DFT results

With GAM, we obtain for CrNb4 (space group C2/m, no. 12) a mean density of states in a window of roughly ±0.2 eV centred on E_F of 1.263 states/eV per atom.